Calculated properties

At the DFT-r2SCAN level, the (110) surface plane of CoHfIrSi₂ (Cmme) (slab thickness = 9.5 Å) (remark: doubtful: it includes the strain energy of another functional's geometry) shows a surface energy per unit area of 2.13 J/m2. According to DFT (LDA), the (11-20) surface plane of ordered Ga₀.₅Al₀.₅N (P3m1) (slab thickness = 9.5 Å) (remark: doubtful: it includes the strain energy of another functional's geometry) has a surface energy per unit area of 2.39 J/m2. At the DFT (LDA) level, the (10-10) surface of wurtzite HgTe (P63mc) (16.0 Å film) (remark: doubtful: it includes the strain energy of another functional's geometry) shows a surface energy per unit area of 0.22 J/m2. At the PET-OMat-S (machine-learned potential) level, the (110) surface of RhNiAl2 (P4/mmm) (6.3 Å film) shows a surface energy per unit area of 1.57 J/m2. At the DFT-PBEsol level, the (010) surface plane of LaO₃Y (P2₁/m) (slab thickness = 5.6 Å) shows a surface energy per unit area of 1.27 J/m2. According to DFT-PBEsol, the (001) surface of AgAs2 (Pnnm) (9.1 Å film) (remark: doubtful: it includes the strain energy of another functional's geometry) has a surface energy per unit area of 0.79 J/m2. At the DFT-PBEsol level, the (100) surface plane of CaN₂ (I4/mmm) (slab thickness = 7.2 Å) (remark: doubtful: it includes the strain energy of another functional's geometry) shows a surface energy per unit area of 0.65 J/m2. At the DFT-PBE level, the (100) surface plane of Hf₄N₃ (I4/mmm) (slab thickness = 9.1 Å) shows a surface energy per unit area of 1.56 J/m2. At the SCAN level, the (11-20) surface plane of delta-NW (P-6m2) (slab thickness = 8.6 Å) (remark: doubtful: it includes the strain energy of another functional's geometry) shows a surface energy per unit area of 1.81 J/m2. At the DFT-PBE level, the (001) surface plane of TiW₂ (C2/m) (slab thickness = 9.0 Å) shows a surface energy per unit area of 2.76 J/m2. At the DFT-PBEsol level, the (0001) surface plane of AlGaO₃ (R-3) (slab thickness = 17.7 Å) shows a surface energy per unit area of 1.12 J/m2. At the DFT-PBE level, the (11-20) surface of Al4P3As (R3m) (3.9 Å film) shows a surface energy per unit area of 0.66 J/m2. According to DFT-PBEsol, the (11-20) surface plane of AgAl (R-3m) (slab thickness = 5.8 Å) has a surface energy per unit area of 1.02 J/m2. According to PET-OMat-S (machine-learned potential), the (100) surface of ZrCoH3 (Cmcm) (3.5 Å film) has a surface energy per unit area of 1.31 J/m2. At the DFT-r2SCAN level, the (001) surface plane of C49 Si₂Zr (slab thickness = 3.7 Å) (remark: doubtful: it includes the strain energy of another functional's geometry) shows a surface energy per unit area of 1.62 J/m2. At the DFT-PBEsol level, the (010) surface plane of ordered Sc₀.₂₅In₀.₅Al₀.₂₅N (Cm) (slab thickness = 5.1 Å) shows a surface energy per unit area of 1.63 J/m2. According to PET-OMAD-S (machine-learned potential), the (100) surface plane of Cu₆Pt (C2/m) (slab thickness = 12.9 Å) has a surface energy per unit area of 1.76 J/m2. According to DFT-PBEsol, the (001) surface plane of galena (PbS) (slab thickness = 18.0 Å) has a surface energy per unit area of 0.27 J/m2. According to rSCAN, the (11-20) surface plane of B₂NP (R3m) (slab thickness = 10.1 Å) (remark: doubtful: it includes the strain energy of another functional's geometry) has a surface energy per unit area of 0.44 J/m2. According to DFT-PBEsol, the (11-20) surface of NiAs-type SnCu (P63/mmc) (6.2 Å film) has a surface energy per unit area of 1.02 J/m2. According to DFT (LDA), the (0001) surface plane of O₃Rh₂ (R-3c) (slab thickness = 7.0 Å) has a surface energy per unit area of 1.94 J/m2. At the r2SCAN+D3(BJ)-ATM level, the (11-20) surface plane of ordered Cd₀.₅Zn₀.₅Se (P3m1) (slab thickness = 10.3 Å) (remark: doubtful: it includes the strain energy of another functional's geometry) shows a surface energy per unit area of 0.40 J/m2. According to rev-vdW-DF2, the (11-20) surface plane of WC-type NNb (slab thickness = 4.4 Å) (remark: doubtful: it includes the strain energy of another functional's geometry) has a surface energy per unit area of 3.34 J/m2. At the PET-OMAD-S (machine-learned potential) level, the (0001) surface plane of trigonal FOY (slab thickness = 6.3 Å) shows a surface energy per unit area of 1.11 J/m2.